Simulation summary

crystal, space group, functional, ΔH_f [eV atom⁻¹], experiment
GaAl4P5, Imm2, DFT-r2SCAN, -0.70, -
SrMoO3, C2/m, r2SCAN+U, -2.63, SrMoO3 (Pm-3m): formation enthalpy = -1280 kJ/mol
Cu1 H4 O12 S2 Tb2, P2_1/c, DFT-r2SCAN, -1.98, -
Fe1 O6 Ta1 Ti1, P4_2nm, r2SCAN+U, -2.81, -
H5 La2, I4_1/amd, DFT-r2SCAN, -0.72, -
As1 K1 Li2, Pmmn, DFT-r2SCAN, -0.72, -
Bi1 F1 O6 Ta2, Imma, DFT-r2SCAN, -2.69, -
TlAlO2, Fd-3m, DFT-r2SCAN, -2.27, -
C2 Rh1 U2, I4/mmm, DFT-r2SCAN, -0.43, -
Sr4Ru2O9, P321, DFT-r2SCAN, -2.32, -
Ca2Sb2S5, P21/c, r2SCAN+rVV10, -1.28, -
Ba1 O6 Pt1 Te1, P312, DFT-r2SCAN, -1.56, -